When Rb3O4F [I4/mmm, no. 139] is calculated with MS-B86bl, the E_form is -1.12 eV/atom. When W4TiHf [F-43m, no. 216] is calculated with MS1, the E_form is -0.08 eV/atom.